First-principles data

Ag2Al7Cu2In in Fmm2 by rev-vdW-DF2 => theoretical band-gap energy 0.0 eV
VZrTa2Ge2 in I4mm by PBEsol => theoretical band-gap energy 0.0 eV
Hf2TiAl in Fm-3m by MN12-SX => theoretical band-gap energy 0.0 eV
Ba2HfP4Rh2Ti in C222 by HSE06 => theoretical band-gap energy 0.0 eV
Br2GaI in C2/m, under 4 GPa by r2SCAN+D3(BJ) => theoretical band-gap energy 3.1 eV
Ca2Cs4STe3 in Cm by DD-r2SCANH => theoretical band-gap energy 3.9 eV
Sc3In3ZrSe8 in R-3m by HSE06 => theoretical band-gap energy 0.5 eV
Cu8Ir in I4/mmm by BEEF-vdW => theoretical band-gap energy 0.0 eV